Calculated properties

MgTiF6 (R-3) was studied in GGA-PBEsol, where its Voigt-Reuss-Hill Poisson ratio ν_VRH equals -0.006, its polycrystalline longitudinal elastic wave velocity v_l equals 4.645 km/s, its isotropic aggregate V_S equals 3.295 km/s and its Debye temperature derived from elastic moduli equals 438.3 K. Within GGA-PBEsol, CsCl-type IrAl is found to have a Voigt-Reuss-Hill Poisson ratio ν_VRH of 0.321, a polycrystalline longitudinal elastic wave velocity v_l of 5.293 km/s, an isotropic aggregate V_S of 2.717 km/s and a Debye temperature derived from elastic moduli of 381.8 K. Within r2SCAN meta-GGA, LaB6 (Pm-3m) (lattice fixed to that of CaB6) is found to have a Voigt-Reuss-Hill Poisson ratio ν_VRH of 0.197, a polycrystalline longitudinal elastic wave velocity v_l of 8.892 km/s, an isotropic aggregate V_S of 5.460 km/s and a Debye temperature derived from elastic moduli of 829.6 K. Experimentally, unstrained LaB6 (Pm-3m) has a Poisson's ratio of 0.2 and a Debye temperature of 885 K. GeP2 (Pa-3) was studied in r2SCAN meta-GGA, where its Voigt-Reuss-Hill Poisson ratio ν_VRH equals 0.224, its polycrystalline longitudinal elastic wave velocity v_l equals 6.174 km/s, its isotropic aggregate V_S equals 3.680 km/s and its Debye temperature derived from elastic moduli equals 466.2 K. MoFeIr2 (Pmmm) was studied in r2SCAN meta-GGA (remark: not the ground state), where its Voigt-Reuss-Hill Poisson ratio ν_VRH equals 0.277, its polycrystalline longitudinal elastic wave velocity v_l equals 5.561 km/s, its isotropic aggregate V_S equals 3.087 km/s and its Debye temperature derived from elastic moduli equals 424.2 K. Within r2SCAN meta-GGA, rock-salt HfC is found to have a Voigt-Reuss-Hill Poisson ratio ν_VRH of 0.189, a polycrystalline longitudinal elastic wave velocity v_l of 6.388 km/s, an isotropic aggregate V_S of 3.958 km/s and a Debye temperature derived from elastic moduli of 560.7 K. As measured, HfC (Fm-3m) has a Poisson's ratio of 0.18 (cubic) and a Debye temperature of 552 K (NaCl type, from elastic constants). Pd7Sb (Fm-3m) was studied in GGA-PBEsol, where its Voigt-Reuss-Hill Poisson ratio ν_VRH equals 0.393, its polycrystalline longitudinal elastic wave velocity v_l equals 4.603 km/s, its isotropic aggregate V_S equals 1.932 km/s and its Debye temperature derived from elastic moduli equals 262.9 K. rock-salt ZnO was studied in DFT-LDA, where its Voigt-Reuss-Hill Poisson ratio ν_VRH equals 0.316, its polycrystalline longitudinal elastic wave velocity v_l equals 6.885 km/s, its isotropic aggregate V_S equals 3.574 km/s and its Debye temperature derived from elastic moduli equals 564.8 K. Experimentally, ZnO (P63mc) has a transverse speed of sound of 2.945 km/s (300 K). Experimentally, ZnO (wurtzite, P63mc) has a Poisson's ratio of 0.353 (single crystal, average computed from measured stiffnesses). Experimentally, ZnO (zincite, P63mc) has a longitudinal speed of sound of 6.4 km/s and a Debye temperature of 410 K (from elastic constants). Within PET-OMat-S (machine-learned potential), B2 VRu (Pm-3m) (started as P4/mmm) is found to have a Voigt-Reuss-Hill Poisson ratio ν_VRH of 0.363, a polycrystalline longitudinal elastic wave velocity v_l of 5.850 km/s, an isotropic aggregate V_S of 2.716 km/s and a Debye temperature derived from elastic moduli of 381.7 K. Ti6IrBi (Pm-3) was studied in HSE06 hybrid DFT, where its Voigt-Reuss-Hill Poisson ratio ν_VRH equals 0.314, its polycrystalline longitudinal elastic wave velocity v_l equals 5.252 km/s, its isotropic aggregate V_S equals 2.733 km/s and its Debye temperature derived from elastic moduli equals 355.5 K. Within r2SCAN meta-GGA, Cr3Sn (Pm-3n) is found to have a Voigt-Reuss-Hill Poisson ratio ν_VRH of 0.299, a polycrystalline longitudinal elastic wave velocity v_l of 6.407 km/s, an isotropic aggregate V_S of 3.432 km/s and a Debye temperature derived from elastic moduli of 479.9 K. Within r2SCAN meta-GGA, Hf4O (Pm-3m) is found to have a Voigt-Reuss-Hill Poisson ratio ν_VRH of 0.255, a polycrystalline longitudinal elastic wave velocity v_l of 4.394 km/s, an isotropic aggregate V_S of 2.520 km/s and a Debye temperature derived from elastic moduli of 318.0 K. Within GGA-PBEsol, PbTe (Fm-3m) (lattice fixed to that of InTe) is found to have a Voigt-Reuss-Hill Poisson ratio ν_VRH of 0.303. Experimentally, unstrained PbTe (cubic, Fm-3m) has a Poisson's ratio of 0.27 (polycrystal, 293 K). NbPt2 (Fd-3m) was studied in GGA-PBEsol, where its Voigt-Reuss-Hill Poisson ratio ν_VRH equals 0.291, its polycrystalline longitudinal elastic wave velocity v_l equals 5.171 km/s, its isotropic aggregate V_S equals 2.810 km/s and its Debye temperature derived from elastic moduli equals 368.5 K. TaMoW2 (Fm-3m) was studied in vdW-DF2, where its Voigt-Reuss-Hill Poisson ratio ν_VRH equals 0.312, its polycrystalline longitudinal elastic wave velocity v_l equals 4.911 km/s, its isotropic aggregate V_S equals 2.566 km/s and its Debye temperature derived from elastic moduli equals 329.4 K. Rb2CdPbTe4 (I-42m) was studied in r2SCAN meta-GGA (remark: doubtful: two programs disagree under PBEsol), where its Voigt-Reuss-Hill Poisson ratio ν_VRH equals 0.269, its isotropic aggregate V_S equals 1.290 km/s and its Debye temperature derived from elastic moduli equals 127.3 K.